First-principles data

When adsorbed CH2 on the Al-terminated ZrAl3(110) slab in the D0₂₃ structure is calculated with optB88-vdW//rev-vdW-DF2 (remark: the same calculation in rev-vdW-DF2 missed its lab check), the formation energy (against CH4(g) and H2(g)) is 0.31 eV.

When CH3CHCH adsorbed on Si/Ti-terminated Ti5Si3(0001) is calculated with RPBE//rev-vdW-DF2 (remark: the same calculation in rev-vdW-DF2 missed its lab check; the program warned about an electronic state; some starts fell apart, so it may be short-lived), the formation energy (against CH4(g) and H2(g)) is 2.47 eV.